Simulation summary

α-cristobalite SiO2(101) with 4.9 single silanols per nm², reaction O-GaMe2* + H2O + H2O → O-GaMe(OH)* + CH4 + H2O (co-reactant's ligand exchange; following O-H* + GaMe3 → O-GaMe2* + CH4; the grafted Ga is bonded to one O and one OH of the surface), 1.63 nm² cell
functional: RPBE//r2SCAN+rVV10
remark: r2SCAN+rVV10 missed its lab check on barriers
activation energy with respect to the adsorbed reactant: 1.19 eV
relative energy of the transition state (zero = separated reactants): 0.30 eV
reverse activation barrier measured from the adsorbed final state: 1.75 eV